ordered Hf0.5Zr0.5N [Pmma] was studied in MACE-MPA-0 (machine-learned potential), where its ΔE vs. P-6m2 order equals 12.01 meV/atom.